Computed values

HSE12s run on Sc4Ir3(0001) slab in R-3m, 21.9 Å film finished: electronic density of states near the Fermi level (within about 0.2 eV) = 0.568 states/eV per atom
DFT-r2SCAN run on IrInO4(001) slab in P2_1/c, 13.1 Å film finished: electronic density of states near the Fermi level (within about 0.2 eV) = 0.414 states/eV per atom
DFT-HSE06 run on VB3(001) slab in C2/m, 11.0 Å film finished: electronic density of states near the Fermi level (within about 0.2 eV) = 0.372 states/eV per atom
HSE12s+SOC run on Sc5GeTe4 in I4/m, (100) surface, 9.1 Å film finished: electronic density of states near the Fermi level (within about 0.2 eV) = 0.489 states/eV per atom
DFT-PBEsol run on FePd2Cu in P4/mmm, (110) surface, 5.8 Å film finished: electronic density of states near the Fermi level (within about 0.2 eV) = 0.711 states/eV per atom, largest atomic spin magnetic moment = 3.230 μB
DFT-PBEsol run on Nb2Ru, thin (001)-oriented layer, about 10 Å thick, with Al for the outermost Nb finished: electronic density of states near the Fermi level (within about 0.2 eV) = 0.520 states/eV per atom
HSEsol run on Ca4AuSnN2(010) slab in Amm2, 7.0 Å film finished: electronic density of states near the Fermi level (within about 0.2 eV) = 0.253 states/eV per atom
DFT-PBEsol run on Tl2RuCl2Br4(001) slab in C2/m, 11.7 Å film finished: electronic density of states near the Fermi level (within about 0.2 eV) = 0.570 states/eV per atom, spin polarisation in the vicinity of the Fermi level = -95.61 %, largest atomic spin magnetic moment = 1.208 μB